Calculated properties

[r2SCAN meta-GGA] baddeleyite-type hafnium dioxide, Zr_Hf–H_i complex, charge +1, C1 symmetry, local vibrational mode: the 2nd highest of 2, a bend or wag of H across its bond to O: harmonic frequency = 952 cm-1, ω_harm (¹⁶O→¹⁸O, one O at 0.98 Å from defect H) = 948 cm-1